Relaxed structures from a DFT study of these cases:
- N on Si's site with added H near the interface of SiO2 on Si(001) (model 3)
- N on Si's site near the interface of SiO2 on Si(001) (model 3)

They can include metastable forms and reference structures, such as a clean host or a free molecule. Learned potentials proposed many of the starting structures, and made any amorphous part.

A periodic cell (H6NO69Si132, charge +1), relaxed in r2SCAN:
208
Lattice="10.8886 0 0 0 10.8886 0 0.5359 0.1607 30.0152" pbc="T T T"
O 2.843 8.224 0.157
O 8.347 2.742 0.254
Si 4.437 4.143 0.633
Si 1.684 7.133 0.598
Si 3.965 9.346 0.621
Si 1.318 1.331 0.711
Si 7.28 1.595 0.774
Si 9.459 3.816 0.832
Si 7.496 7.426 0.793
Si 9.186 9.149 0.78
Si 2.851 5.45 1.85
Si 2.874 0.078 1.959
Si 8.362 5.559 1.985
Si 0.145 8.246 1.989
Si 5.609 8.252 1.955
Si 8.335 0.014 2.126
Si 5.716 2.81 2.063
Si 0.076 2.666 2.174
Si 4.264 1.426 3.333
Si 1.523 4.127 3.328
Si 4.254 6.799 3.271
Si 7.019 4.204 3.412
Si 9.761 6.829 3.39
Si 1.529 9.611 3.355
Si 6.872 9.611 3.423
Si 9.667 1.343 3.539
Si 2.898 2.784 4.699
Si 5.58 5.496 4.726
Si 2.929 8.207 4.672
Si 8.315 8.206 4.692
Si 5.577 0.103 4.783
Si 8.343 2.823 4.803
Si 0.22 5.484 4.755
Si 0.205 10.908 4.788
Si 1.545 1.418 6.094
Si 6.956 1.46 6.128
Si 4.241 4.126 6.103
Si 6.954 6.849 6.068
Si 1.586 6.857 6.084
Si 4.279 9.556 6.121
Si 9.695 9.559 6.062
Si 9.72 4.186 6.159
Si 2.908 0.064 7.444
Si 8.357 0.056 7.409
Si 0.168 8.207 7.4
Si 0.207 2.788 7.463
Si 5.613 2.805 7.493
Si 2.922 5.511 7.483
Si 8.322 5.574 7.498
Si 5.693 8.214 7.504
Si 4.299 1.36 8.81
Si 9.645 1.433 8.808
Si 1.497 4.181 8.829
Si 9.549 7.133 8.835
Si 7.265 9.443 8.838
Si 1.542 9.505 8.783
Si 6.986 4.172 8.855
Si 4.305 6.862 8.866
N 8.63 8.506 9.595
Si 0.42 0.275 9.925
Si 2.965 2.818 10.149
Si 10.915 5.556 10.144
Si 5.68 10.819 10.14
Si 8.288 2.757 10.224
Si 2.872 8.179 10.209
Si 5.737 5.591 10.257
Si 8.72 8.584 11.388
Si 1.606 1.434 11.533
Si 6.869 1.368 11.54
Si 1.479 6.758 11.514
Si 4.231 9.568 11.539
Si 9.662 4.121 11.562
Si 4.325 4.164 11.553
Si 7.047 6.89 11.82
Si 8.13 10.626 12.643
Si 10.758 7.996 12.678
Si 11.022 2.683 12.843
Si 2.87 5.418 12.897
Si 5.486 8.182 12.95
Si 2.833 10.878 12.937
Si 5.537 2.733 12.985
Si 8.293 5.352 13.053
Si 9.557 1.137 13.913
Si 1.281 9.372 13.998
Si 1.527 4.013 14.232
Si 4.187 6.825 14.278
Si 6.829 9.507 14.308
Si 4.167 1.374 14.383
Si 6.917 4.053 14.405
Si 9.646 6.727 14.383
Si 10.828 10.688 15.345
Si 8.348 2.496 15.435
Si 2.661 8.129 15.48
Si 11.068 5.318 15.629
Si 5.733 5.705 15.689
Si 8.223 8.149 15.654
Si 5.518 10.874 15.717
Si 3.016 2.94 15.756
O 1.018 0.824 16.036
Si 10.042 3.519 16.712
Si 7.238 1.084 16.942
Si 4.185 4.581 16.902
Si 1.739 6.508 16.926
Si 3.882 9.58 16.851
Si 9.373 9.706 16.914
Si 0.784 1.925 17.208
O 2.292 2.539 17.224
Si 6.863 7.112 17.272
O 2.992 5.583 17.438
O 8.306 10.835 17.462
H 3.002 10.523 17.595
H 9.52 3.868 18.046
O 6.772 1.996 18.206
O 4.964 3.942 18.177
O 1.057 7.155 18.248
O 9.996 8.956 18.228
Si 5.285 8.51 18.362
O 11.179 1.133 18.524
Si 6.291 3.376 18.902
O 7.508 4.455 18.912
O 9.529 6.401 18.931
Si 10.592 7.637 18.977
Si 7.952 6.012 19.144
O 5.868 9.82 19.186
O 4.712 7.483 19.514
Si 10.922 1.18 20.121
O 5.858 3.067 20.407
O 9.333 1.134 20.482
O 10.991 8.081 20.476
O 0.692 2.549 20.639
O 7.707 6.323 20.73
Si 5.619 10.369 20.704
O 0.701 10.719 20.735
O 4.645 0.761 20.799
O 3.266 2.95 21.032
Si 4.527 7.63 21.128
Si 4.718 2.312 21.266
O 7.042 10.825 21.291
O 1.57 4.926 21.409
Si 10.928 9.402 21.416
O 3.002 7.234 21.483
O 4.911 9.159 21.523
Si 8.581 0.228 21.612
Si 1.776 3.307 21.563
O 9.357 9.699 21.692
O 5.487 6.637 21.954
Si 6.989 6.095 22.176
Si 2.307 6.039 22.326
O 6.983 4.535 22.631
O 5.22 2.498 22.796
O 0.809 9.133 22.801
O 8.687 0.986 23.025
O 1.5 2.778 23.062
O 3.465 5.228 23.115
O 1.327 6.654 23.446
O 7.668 6.957 23.369
Si 6.209 3.493 23.615
H 1.944 3.192 23.81
Si 0.653 8.026 23.967
O 9.995 7.726 24.221
Si 8.097 1.219 24.502
O 7.215 2.576 24.483
O 5.345 4.37 24.668
Si 3.924 5.126 24.651
Si 8.564 7.209 24.694
O 7.205 10.808 24.929
O 2.759 4.216 25.327
O 4.059 6.587 25.318
O 1.317 8.561 25.323
O 9.352 1.447 25.5
O 8.716 5.807 25.511
O 7.955 8.358 25.671
O 5.444 8.852 25.737
H 2.793 10.565 25.802
Si 6.899 9.561 25.926
O 0.779 2.704 26.184
Si 4.55 7.671 26.419
Si 2.13 9.417 26.428
Si 10.169 2.245 26.638
Si 2.061 3.578 26.633
O 9.362 3.615 26.989
Si 8.985 5.197 26.986
O 3.249 8.401 27.058
O 3.15 2.629 27.357
O 5.327 4.167 27.431
O 6.967 10.189 27.43
O 5.412 6.847 27.531
O 1.672 4.796 27.615
O 1.108 9.969 27.564
O 5.417 1.463 27.749
O 10.214 6.039 27.667
O 7.634 5.394 27.85
O 10.352 1.199 27.874
Si 4.606 2.833 28.021
Si 6.048 5.468 28.101
Si 6.193 0.243 28.491
Si 0.602 5.557 28.549
Si 11.047 10.795 28.575
O 9.949 9.78 29.221
O 1.387 6.763 29.294
O 5.134 10.204 29.3
H 7.755 7.344 29.374
O 7.248 0.932 29.503
O 4.464 3.126 29.616
O 10.924 4.492 29.618
O 5.788 5.391 29.712
H 2.382 2.456 29.759
O 0.996 0.389 29.873

A periodic cell (H6NO69Si132, charge +1), relaxed in HSE06:
208
Lattice="10.8886 0 0 0 10.8886 0 0.5359 0.1607 30.0152" pbc="T T T"
O 2.824 8.18 0.208
O 8.319 2.704 0.305
Si 4.425 4.12 0.669
Si 1.67 7.089 0.65
Si 3.941 9.302 0.674
Si 1.297 1.276 0.769
Si 7.255 1.556 0.819
Si 9.17 9.115 0.82
Si 9.436 3.769 0.88
Si 7.474 7.378 0.858
Si 2.838 5.414 1.9
Si 2.833 0.011 2.025
Si 8.334 5.503 2.043
Si 0.118 8.198 2.032
Si 5.578 8.205 2.008
Si 5.684 2.765 2.1
Si 0.043 2.609 2.224
Si 8.31 10.859 2.166
Si 4.212 6.763 3.336
Si 4.234 1.376 3.368
Si 1.494 4.084 3.358
Si 9.727 6.786 3.426
Si 1.485 9.553 3.423
Si 6.989 4.136 3.471
Si 6.848 9.565 3.454
Si 9.634 1.289 3.597
Si 2.861 2.733 4.718
Si 8.286 8.163 4.726
Si 5.542 0.035 4.809
Si 0.17 5.431 4.782
Si 5.556 5.455 4.765
Si 2.862 8.146 4.754
Si 8.296 2.738 4.879
Si 0.159 10.85 4.857
Si 1.517 1.381 6.123
Si 4.204 4.082 6.106
Si 6.931 6.815 6.107
Si 9.639 9.495 6.134
Si 6.914 1.336 6.201
Si 9.692 4.129 6.191
Si 1.474 6.804 6.158
Si 4.234 9.52 6.154
Si 0.148 2.721 7.492
Si 5.558 2.733 7.479
Si 2.856 5.446 7.475
Si 8.277 5.513 7.526
Si 5.637 8.155 7.533
Si 10.947 8.162 7.532
Si 8.315 10.823 7.546
Si 2.852 10.886 7.467
Si 4.237 1.333 8.801
Si 9.657 1.363 8.84
Si 1.475 4.111 8.824
Si 6.94 4.084 8.817
Si 4.213 6.813 8.832
Si 1.475 9.526 8.807
Si 9.471 6.977 9
Si 7.109 9.353 9.008
Si 5.658 5.514 10.145
N 8.294 8.154 10.131
Si 2.874 2.721 10.159
Si 8.285 2.727 10.193
Si 10.961 5.487 10.179
Si 2.835 8.183 10.175
Si 10.948 10.806 10.156
Si 5.612 10.862 10.179
Si 7.147 7.01 11.313
Si 9.422 9.294 11.285
Si 1.487 1.323 11.489
Si 6.868 1.4 11.543
Si 4.274 4.113 11.509
Si 9.676 4.083 11.534
Si 1.502 6.767 11.514
Si 4.178 9.591 11.513
Si 10.878 8.062 12.739
Si 5.651 8.247 12.709
Si 8.181 10.755 12.707
Si 11.063 2.696 12.825
Si 8.343 5.537 12.812
Si 2.919 5.44 12.859
Si 2.835 10.933 12.919
Si 5.547 2.781 12.959
Si 9.611 1.24 13.952
Si 1.382 9.438 14.031
Si 4.345 6.874 14.105
Si 1.566 4.047 14.188
Si 6.96 4.213 14.237
Si 6.872 9.523 14.228
Si 9.648 6.798 14.305
Si 4.182 1.418 14.354
Si 10.872 10.734 15.344
Si 8.365 2.654 15.36
Si 2.82 8.157 15.379
Si 11.089 5.377 15.526
Si 5.775 5.763 15.613
Si 8.231 8.188 15.615
Si 5.555 10.898 15.631
Si 3.027 2.975 15.736
O 1.034 0.863 16.076
Si 10.074 3.614 16.66
Si 7.247 1.182 16.829
Si 4.208 4.641 16.823
Si 1.781 6.571 16.798
Si 3.969 9.603 16.81
Si 9.372 9.768 16.852
Si 0.788 2.002 17.203
O 2.299 2.607 17.205
Si 6.897 7.134 17.245
O 3.004 5.634 17.348
O 8.337 10.952 17.337
H 3.037 10.532 17.501
H 9.566 4.003 17.985
O 6.752 2.064 18.101
O 5.013 4.059 18.106
O 1.048 7.266 18.07
O 9.951 9.011 18.179
Si 5.334 8.534 18.351
O 11.156 1.26 18.535
Si 6.306 3.432 18.837
O 7.55 4.479 18.885
O 9.566 6.452 18.897
Si 10.613 7.701 18.883
Si 7.997 6.033 19.125
O 5.925 9.834 19.178
O 4.744 7.519 19.5
Si 10.916 1.251 20.133
O 5.843 3.096 20.325
O 11.073 8.144 20.363
O 9.335 1.192 20.52
O 4.661 0.785 20.737
O 0.684 2.605 20.678
O 7.757 6.318 20.715
Si 5.641 10.397 20.682
O 0.703 10.777 20.703
O 3.268 2.967 20.999
Si 4.569 7.66 21.116
Si 4.725 2.334 21.203
Si 10.943 9.432 21.336
O 7.047 10.867 21.293
O 1.602 4.955 21.439
O 3.056 7.241 21.484
O 4.925 9.195 21.503
Si 8.595 0.224 21.603
Si 1.8 3.337 21.577
O 9.359 9.688 21.569
O 5.551 6.691 21.94
Si 7.038 6.111 22.165
Si 2.345 6.071 22.344
O 6.981 4.555 22.623
O 5.239 2.512 22.726
O 0.776 9.152 22.74
O 8.727 0.873 23.065
O 1.558 2.789 23.071
O 3.484 5.254 23.148
O 1.359 6.714 23.44
O 7.744 6.944 23.362
Si 6.215 3.484 23.579
H 1.984 3.206 23.823
Si 0.671 8.084 23.944
O 10.033 7.758 24.273
O 7.23 2.547 24.408
Si 8.095 1.187 24.508
O 5.338 4.309 24.662
Si 3.936 5.096 24.679
Si 8.598 7.22 24.711
O 7.177 10.811 24.978
O 1.372 8.677 25.253
O 2.756 4.202 25.352
O 4.093 6.542 25.362
O 9.331 1.445 25.518
O 8.749 5.829 25.544
O 7.949 8.365 25.665
O 5.437 8.821 25.782
H 2.847 10.612 25.937
Si 6.882 9.55 25.959
O 0.771 2.68 26.201
Si 4.542 7.642 26.459
Si 2.14 9.435 26.453
Si 10.159 2.228 26.654
Si 2.046 3.559 26.652
O 9.363 3.607 27.001
Si 8.982 5.188 27.011
O 3.222 8.365 27.06
O 3.135 2.619 27.384
O 5.32 4.137 27.464
O 6.932 10.165 27.468
O 1.634 4.761 27.64
O 5.386 6.821 27.587
O 1.074 9.927 27.576
O 10.195 6.012 27.735
O 5.384 1.435 27.81
O 7.615 5.376 27.849
O 10.338 1.166 27.878
Si 4.586 2.815 28.059
Si 6.035 5.44 28.134
Si 6.164 0.212 28.541
Si 0.583 5.511 28.601
Si 11.03 10.765 28.593
O 9.941 9.757 29.266
O 1.383 6.7 29.352
H 7.736 7.288 29.441
O 5.116 10.175 29.364
O 7.222 0.898 29.547
O 4.429 3.124 29.645
O 10.906 4.449 29.672
O 5.792 5.35 29.746
O 0.994 0.373 29.871
H 2.416 2.414 29.865

A periodic cell (H6NO69Si132, charge +1), relaxed in HSE06:
208
Lattice="10.8886 0 0 0 10.8886 0 0.5359 0.1607 30.0152" pbc="T T T"
O 2.805 8.196 0.204
O 8.304 2.722 0.297
Si 1.652 7.103 0.642
Si 4.401 4.133 0.658
Si 3.922 9.32 0.663
Si 1.275 1.292 0.753
Si 7.237 1.576 0.806
Si 7.447 7.401 0.837
Si 9.141 9.131 0.8
Si 9.423 3.786 0.872
Si 2.817 5.427 1.894
Si 2.81 0.031 2.008
Si 8.319 5.531 2.019
Si 0.087 8.212 2.012
Si 5.555 8.222 1.997
Si 5.666 2.788 2.086
Si 10.917 2.623 2.218
Si 8.29 10.877 2.151
Si 4.208 1.403 3.344
Si 4.19 6.781 3.327
Si 1.474 4.101 3.357
Si 6.968 4.179 3.441
Si 9.711 6.8 3.421
Si 1.442 9.577 3.393
Si 6.831 9.581 3.439
Si 9.611 1.304 3.587
Si 2.843 2.75 4.716
Si 2.797 8.152 4.715
Si 8.267 8.181 4.715
Si 5.515 0.06 4.776
Si 8.29 2.799 4.839
Si 0.153 5.446 4.787
Si 5.546 5.485 4.761
Si 0.129 10.858 4.853
Si 1.48 1.401 6.11
Si 6.867 1.426 6.122
Si 4.184 4.118 6.095
Si 6.933 6.837 6.111
Si 9.619 9.491 6.138
Si 4.142 9.565 6.076
Si 9.667 4.16 6.205
Si 1.44 6.828 6.173
Si 8.317 0.06 7.44
Si 5.515 8.163 7.431
Si 11.019 2.736 7.497
Si 5.54 2.778 7.472
Si 2.845 5.468 7.481
Si 2.805 10.902 7.458
Si 8.283 5.551 7.567
Si 10.905 8.155 7.577
Si 6.686 9.79 8.608
Si 4.162 1.405 8.761
Si 1.486 4.102 8.829
Si 6.941 4.096 8.822
Si 1.463 9.523 8.812
Si 9.656 1.368 8.863
Si 4.214 6.818 8.856
Si 9.505 6.936 9.117
Si 5.493 0.096 10.198
Si 2.857 2.737 10.186
Si 8.293 2.74 10.203
Si 11.008 5.442 10.194
Si 5.7 5.536 10.171
Si 2.826 8.178 10.186
Si 10.925 10.764 10.178
N 8.533 7.897 10.358
Si 9.463 9.173 11.324
Si 7.269 6.964 11.351
Si 1.49 1.286 11.497
Si 4.308 4.111 11.515
Si 1.526 6.74 11.541
Si 4.194 9.558 11.522
Si 6.901 1.391 11.55
Si 9.706 4.059 11.564
Si 5.715 8.219 12.693
Si 8.203 10.697 12.688
Si 11.082 2.658 12.848
Si 10.942 8.05 12.799
Si 2.954 5.422 12.88
Si 8.358 5.475 12.872
Si 2.858 10.905 12.934
Si 5.576 2.766 12.972
Si 9.623 1.187 13.951
Si 4.394 6.861 14.106
Si 1.439 9.405 14.082
Si 1.59 4.023 14.201
Si 6.894 9.503 14.238
Si 6.993 4.161 14.284
Si 9.683 6.765 14.327
Si 4.207 1.399 14.359
Si 8.401 2.603 15.386
Si 2.876 8.125 15.412
Si 10.898 10.702 15.358
Si 11.122 5.354 15.552
Si 5.805 5.74 15.627
Si 8.261 8.163 15.621
Si 5.584 10.883 15.641
Si 3.054 2.953 15.745
O 1.047 0.858 16.07
Si 10.102 3.591 16.677
Si 4.237 4.617 16.833
Si 1.817 6.542 16.824
Si 4.007 9.589 16.828
Si 7.281 1.148 16.854
Si 9.4 9.736 16.868
Si 0.815 1.983 17.212
O 2.33 2.577 17.215
Si 6.927 7.114 17.256
O 3.034 5.599 17.378
O 8.359 10.908 17.365
H 3.063 10.511 17.514
H 9.583 3.975 18
O 6.79 2.032 18.127
O 5.05 4.024 18.107
O 1.082 7.235 18.097
O 9.98 8.977 18.192
Si 5.368 8.521 18.363
O 11.185 1.227 18.538
Si 6.338 3.406 18.849
O 7.578 4.456 18.903
O 9.595 6.423 18.92
Si 10.642 7.672 18.902
Si 8.022 6.013 19.135
O 5.96 9.816 19.197
O 4.76 7.509 19.506
Si 10.933 1.232 20.134
O 5.864 3.081 20.337
O 11.091 8.125 20.384
O 9.35 1.175 20.517
O 4.675 0.772 20.743
O 0.696 2.592 20.673
O 7.766 6.31 20.721
Si 5.659 10.385 20.693
O 0.719 10.763 20.716
O 3.281 2.956 20.991
Si 4.576 7.652 21.118
Si 4.736 2.323 21.205
Si 10.955 9.419 21.348
O 7.059 10.86 21.312
O 1.613 4.946 21.43
O 3.06 7.238 21.483
O 4.936 9.185 21.512
Si 8.61 0.216 21.607
Si 1.813 3.327 21.569
O 9.371 9.679 21.579
O 5.553 6.677 21.943
Si 7.041 6.104 22.166
Si 2.348 6.064 22.337
O 6.987 4.549 22.627
O 5.237 2.507 22.732
O 0.783 9.146 22.757
O 8.744 0.877 23.064
O 1.572 2.783 23.065
O 3.488 5.249 23.142
O 1.359 6.701 23.435
O 7.738 6.943 23.364
Si 6.215 3.481 23.58
H 1.999 3.205 23.814
Si 0.67 8.066 23.948
O 10.031 7.742 24.274
O 7.231 2.545 24.41
Si 8.1 1.186 24.502
O 5.34 4.309 24.663
Si 3.938 5.099 24.673
Si 8.592 7.217 24.712
O 7.181 10.81 24.968
O 2.755 4.211 25.348
O 1.363 8.649 25.268
O 4.093 6.547 25.354
O 9.33 1.444 25.519
O 8.732 5.826 25.547
O 7.949 8.368 25.666
O 5.436 8.826 25.77
H 2.829 10.605 25.917
Si 6.881 9.553 25.951
O 0.762 2.692 26.19
Si 4.542 7.648 26.449
Si 2.134 9.429 26.45
Si 10.155 2.234 26.649
Si 2.038 3.569 26.642
O 9.355 3.608 27.003
Si 8.97 5.188 27.013
O 3.226 8.371 27.06
O 3.121 2.624 27.378
O 5.306 4.146 27.46
O 6.921 10.174 27.461
O 1.625 4.77 27.632
O 5.388 6.83 27.576
O 1.075 9.929 27.578
O 10.182 6.016 27.734
O 5.37 1.444 27.801
O 10.342 1.176 27.874
O 7.606 5.371 27.857
Si 4.571 2.823 28.052
Si 6.025 5.447 28.129
Si 6.152 0.223 28.529
Si 0.574 5.519 28.593
Si 11.022 10.769 28.585
O 9.922 9.764 29.246
O 1.372 6.711 29.342
H 7.705 7.31 29.422
O 5.103 10.188 29.354
O 7.207 0.914 29.537
O 4.409 3.132 29.638
O 10.904 4.457 29.669
O 5.77 5.364 29.739
H 2.38 2.424 29.835
O 0.971 0.371 29.877

A periodic cell (H6NO69Si132, net moment 1 μB), relaxed in HSE06:
208
Lattice="10.8886 0 0 0 10.8886 0 0.5359 0.1607 30.0152" pbc="T T T"
O 2.798 8.204 0.202
O 8.297 2.728 0.296
Si 4.394 4.138 0.669
Si 1.646 7.112 0.652
Si 3.915 9.327 0.674
Si 1.272 1.303 0.76
Si 7.23 1.583 0.817
Si 7.437 7.414 0.837
Si 9.132 9.14 0.803
Si 9.414 3.793 0.878
Si 2.812 5.436 1.902
Si 2.803 0.041 2.015
Si 8.311 5.546 2.016
Si 0.074 8.221 2.013
Si 5.549 8.232 2.007
Si 5.659 2.795 2.095
Si 10.908 2.629 2.223
Si 8.282 10.883 2.159
Si 4.181 6.794 3.338
Si 4.204 1.407 3.357
Si 1.467 4.107 3.362
Si 6.96 4.202 3.437
Si 9.7 6.81 3.428
Si 1.422 9.586 3.393
Si 6.824 9.588 3.454
Si 9.598 1.316 3.595
Si 2.836 2.757 4.722
Si 2.781 8.173 4.712
Si 8.261 8.187 4.733
Si 5.508 0.067 4.791
Si 8.27 2.818 4.831
Si 0.145 5.453 4.791
Si 5.543 5.501 4.77
Si 0.112 10.864 4.861
Si 1.475 1.4 6.114
Si 6.882 1.434 6.121
Si 4.183 4.123 6.098
Si 6.917 6.853 6.136
Si 4.14 9.549 6.079
Si 9.658 4.161 6.205
Si 1.436 6.837 6.173
Si 9.602 9.509 6.162
Si 8.259 0.056 7.448
Si 5.524 8.217 7.444
Si 11.008 2.732 7.498
Si 5.535 2.775 7.468
Si 2.847 5.478 7.482
Si 2.809 10.906 7.455
Si 8.284 5.556 7.573
Si 10.898 8.154 7.583
Si 6.793 9.683 8.74
Si 9.641 1.346 8.843
Si 4.154 1.413 8.774
Si 1.484 4.103 8.82
Si 6.942 4.089 8.818
Si 4.234 6.831 8.837
Si 1.469 9.521 8.808
Si 9.526 6.912 9.135
Si 5.491 0.096 10.146
Si 2.847 2.745 10.171
Si 8.292 2.723 10.198
Si 11.019 5.427 10.194
Si 5.706 5.538 10.164
Si 2.84 8.176 10.181
Si 10.919 10.755 10.169
N 8.613 7.811 10.432
Si 9.483 9.149 11.331
Si 7.29 6.938 11.36
Si 1.491 1.279 11.484
Si 6.885 1.368 11.531
Si 4.312 4.108 11.503
Si 1.537 6.737 11.534
Si 4.214 9.572 11.503
Si 9.707 4.044 11.557
Si 5.725 8.214 12.673
Si 8.207 10.684 12.668
Si 11.085 2.646 12.84
Si 10.963 8.044 12.805
Si 2.963 5.418 12.873
Si 8.363 5.451 12.879
Si 2.864 10.896 12.92
Si 5.58 2.756 12.957
Si 9.623 1.174 13.941
Si 4.403 6.862 14.094
Si 1.452 9.401 14.083
Si 1.594 4.017 14.189
Si 6.9 9.496 14.225
Si 4.209 1.394 14.346
Si 6.994 4.143 14.283
Si 9.691 6.755 14.318
Si 8.404 2.588 15.38
Si 2.887 8.12 15.412
Si 10.9 10.693 15.35
Si 11.13 5.348 15.545
Si 5.807 5.732 15.617
Si 8.265 8.155 15.611
Si 5.591 10.879 15.629
Si 3.057 2.947 15.734
O 1.044 0.844 16.08
Si 10.104 3.587 16.667
Si 7.287 1.138 16.849
Si 4.239 4.611 16.823
Si 1.824 6.535 16.818
Si 4.018 9.586 16.823
Si 9.401 9.726 16.856
Si 0.816 1.984 17.205
O 2.333 2.573 17.209
Si 6.929 7.107 17.247
O 3.039 5.591 17.381
O 8.36 10.895 17.369
H 3.079 10.504 17.522
H 9.589 3.968 17.993
O 6.797 2.021 18.13
O 5.052 4.015 18.1
O 1.087 7.223 18.099
O 9.985 8.971 18.188
Si 5.377 8.517 18.355
O 11.191 1.241 18.544
Si 6.341 3.399 18.839
O 7.58 4.45 18.908
O 9.597 6.417 18.925
Si 10.645 7.665 18.893
Si 8.021 6.011 19.125
O 5.97 9.808 19.203
O 4.763 7.51 19.506
Si 10.931 1.234 20.133
O 5.863 3.077 20.331
O 11.09 8.12 20.379
O 9.348 1.175 20.519
O 4.674 0.769 20.742
O 0.69 2.587 20.695
O 7.765 6.31 20.717
Si 5.659 10.382 20.691
O 0.714 10.761 20.714
O 3.279 2.953 20.991
Si 4.577 7.653 21.114
Si 4.737 2.321 21.198
Si 10.951 9.415 21.339
O 7.055 10.862 21.321
O 1.613 4.943 21.436
O 3.062 7.237 21.483
O 4.933 9.186 21.514
Si 8.608 0.213 21.606
Si 1.815 3.325 21.576
O 9.367 9.675 21.574
O 5.553 6.68 21.945
Si 7.042 6.107 22.16
Si 2.349 6.066 22.337
O 6.986 4.552 22.626
O 5.236 2.509 22.727
O 0.778 9.145 22.751
O 8.748 0.871 23.066
O 1.585 2.786 23.076
O 3.49 5.253 23.144
O 1.359 6.704 23.434
O 7.739 6.946 23.361
Si 6.213 3.483 23.575
H 2.008 3.215 23.823
Si 0.669 8.07 23.946
O 10.031 7.744 24.275
O 7.232 2.545 24.401
Si 8.101 1.188 24.501
O 5.338 4.308 24.661
Si 3.939 5.102 24.675
Si 8.589 7.221 24.712
O 7.18 10.814 24.97
O 2.752 4.219 25.349
O 1.364 8.658 25.261
O 4.096 6.551 25.352
O 9.331 1.452 25.514
O 8.729 5.832 25.546
O 7.947 8.374 25.663
O 5.435 8.83 25.772
H 2.829 10.608 25.919
Si 6.879 9.56 25.957
O 0.76 2.701 26.187
Si 4.541 7.651 26.452
Si 2.13 9.434 26.452
Si 10.154 2.24 26.649
Si 2.036 3.576 26.647
O 9.351 3.614 26.995
Si 8.969 5.194 27.015
O 3.222 8.373 27.055
O 3.121 2.63 27.373
O 5.304 4.15 27.457
O 6.916 10.183 27.463
O 1.621 4.778 27.633
O 5.387 6.832 27.576
O 1.066 9.934 27.57
O 10.183 6.022 27.727
O 5.365 1.448 27.8
O 10.34 1.18 27.868
O 7.603 5.376 27.853
Si 4.568 2.828 28.057
Si 6.022 5.449 28.135
Si 6.146 0.229 28.539
Si 0.57 5.524 28.601
Si 11.019 10.775 28.589
O 9.918 9.775 29.244
O 1.37 6.715 29.343
H 7.689 7.33 29.42
O 5.096 10.191 29.355
O 7.202 0.925 29.537
O 4.402 3.142 29.637
O 10.891 4.457 29.662
O 5.766 5.365 29.74
H 2.371 2.437 29.839
O 0.979 0.383 29.866
